We ran r2SCAN meta-GGA on an O atom (bonded to 3 In; to 4 In without the defect; 2.99 Å from the defect) at interstitial H (charge -1; as a hydroxyl; nearest metals In at 2.6 Å, In at 2.6 Å, In at 2.8 Å, In at 2.9 Å and In at 3.3 Å) in amorphous In-Ga oxide (In:Ga = 2:1) (remark: such values missed their lab check; a learned potential made the glass; metals trap two of the electrons, and in HSE06 such forms are almost never as stable as charge +1) and found that its oxygen-17 quadrupolar coupling C_Q is 2.37 MHz and its electric field gradient asymmetry parameter is 0.39.

When an O atom (bonded to 3 In at 2.09 to 2.21 Å) (the lower in coupling of 2 such) in a-In–Ga–Zn–O with cation ratio In:Ga:Zn = 10:1:1 (defect-free, quenched sample 5) is calculated with r2SCAN meta-GGA (remark: such values missed their lab check; a learned potential made the glass), the oxygen-17 quadrupolar coupling C_Q is 3.21 MHz and the electric field gradient asymmetry parameter is 0.57.

We ran r2SCAN meta-GGA on an O atom (bonded to 2 In and 1 Zn; 3.93 Å from the defect) at interstitial H (charge +1; as a hydroxyl; nearest metals Zn at 2.3 Å, Zn at 2.6 Å, In at 2.7 Å, Ga at 2.7 Å and Zn at 2.7 Å) in a-InGaZnO4 cooled at a rate of 270 × 10¹² K/s (remark: such values missed their lab check; a learned potential made the glass) and found that its oxygen-17 quadrupolar coupling C_Q is 2.53 MHz and its electric field gradient asymmetry parameter is 0.30.

When an O atom (bonded to 4 Zn; 2.71 Å from the defect) at interstitial H (charge +1; as a hydroxyl; nearest metals Zn at 2.4 Å, Zn at 2.5 Å, Zn at 2.5 Å, In at 2.8 Å and Zn at 2.9 Å) in amorphous oxide of In and Zn in the atomic ratio 2:1 is calculated with HSE06 on r2SCAN geometries (remark: such values missed their lab check; a learned potential made the glass), the oxygen-17 quadrupolar coupling C_Q is 1.76 MHz.

When an O atom (bonded to 2 In and 1 Ga at 1.86 to 2.12 Å) in a-In–Ga–Zn–O with cation ratio In:Ga:Zn = 4:1:1 (defect-free, quenched sample 7) is calculated with r2SCAN meta-GGA (remark: such values missed their lab check; a learned potential made the glass), the oxygen-17 quadrupolar coupling C_Q is 4.10 MHz and the electric field gradient asymmetry parameter is 0.59.

We ran LAK on r2SCAN geometries on an O atom (bonded to 3 In and 1 Zn; 3.20 Å from the defect) at an O vacancy with one H 2.5 Å away (charge -1; as H on metal; the missing O was bonded to 2 In, 1 Ga and 1 Zn; the metals nearest to the vacant site are In at 1.6 Å, Ga at 1.7 Å, Zn at 2.3 Å, In at 2.6 Å and In at 3.5 Å) in a-In–Ga–Zn–O with cation ratio In:Ga:Zn = 2:3:1 (remark: such values missed their lab check; a learned potential made the glass; metals trap two of the electrons, and in HSE06 such forms are almost never as stable as charge +1) and found that its oxygen-17 quadrupolar coupling C_Q is 2.57 MHz.

We ran LAK on r2SCAN geometries on an O atom (neighbours Ga at 1.82 Å (which has 4 O), Ga at 1.94 Å (4 O), Ga at 1.94 Å (5 O); H at 2.29 Å; 2.29 Å from the defect) at an O vacancy with one H 2.2 Å away (charge -1; as H on metal; the missing O was bonded to 2 Ga and 1 Zn; the metals nearest to the vacant site are Ga at 1.4 Å, Ga at 1.6 Å, Zn at 2.4 Å, Ga at 2.7 Å and Zn at 3.1 Å) in amorphous Ga-Zn oxide (Ga:Zn = 5:1) (remark: such values missed their lab check; a learned potential made the glass; metals trap two of the electrons) and found that its oxygen-17 quadrupolar coupling C_Q is 5.09 MHz and its electric field gradient asymmetry parameter is 0.38.

We ran LAK on r2SCAN geometries on an O atom (bonded to 2 Ga; 3.47 Å from the defect) at interstitial H (charge -1; as H on metal; nearest metals Ga at 1.5 Å, Ga at 2.2 Å, Ga at 2.7 Å, Ga at 2.8 Å and Ga at 2.9 Å) in amorphous Ga2O3 (remark: such values missed their lab check; a learned potential made the glass; usually not the lowest form at this charge; the sign means little, as η is near 1) and found that its oxygen-17 quadrupolar coupling C_Q is -5.18 MHz.